monoclinic C₂H₃CuN₄S (P2₁/c) by r2SCAN+rVV10 shifted to the HSE06 gap → principal refractive index at 589 nm (50° from a) 1.93, index of refraction for b-polarized light (589 nm) 2.05, refractive index (589 nm, 26° from c) 2.18
hexagonal ScCoGa (P6₃/mmc) by r²SCAN → maximum integrated spin magnetization within an atomic sphere 1.37 Bohr magnetons
NbCoZn (P-62m) by r²SCAN → net magnetization 0.03 Bohr magnetons per atom
Cu2Sn2Cl7 (C2/m) by r2SCAN+rVV10 shifted to the HSE06 gap → principal refractive index at 589 nm (19° from a) 0.13, refractive index (589 nm, 28° from c) 1.86, index of refraction for b-polarized light (589 nm) 1.94
tetragonal Ta₃Co₅B₂ (P4/mbm) by r²SCAN → V/N 11.5 A^3/atom
tetragonal Y₄HfPd₁₅ (P4/mmm) by r²SCAN → 450 nm reflectance 61 %, 550 nm reflectance 53 %, 633 nm reflectance 49 %, 650 nm reflectance 49 %
orthorhombic Sr₃SeS₂ (Immm) by r2SCAN+SOC → valence-band split-off energy 0.23 eV, energy separation of the spin-split valence bands 0.00 meV, spin-splitting parameter α of the valence band 0.00 eV Å, SOC-induced conduction-band spin splitting 0.00 meV, linear spin-splitting coefficient of the conduction band 0.00 eV Å
Y3Mg3CuZnAl (P-6) by r²SCAN → 450 nm reflectance 56 %, 550 nm reflectance 67 %, 633 nm reflectance 67 %, 650 nm reflectance 66 %